DFT results

According to HSE06, tetragonal Co₂GeNb₂Si in P4̄m2, No. 115 has a formation energy of -0.50 eV/atom.

According to TPSS, trigonal dizirconium carbide (Zr₂C) in P3̄m1, No. 164 (remark: doubtful: it includes the strain energy of another functional's geometry) has a formation energy of -0.71 eV/atom.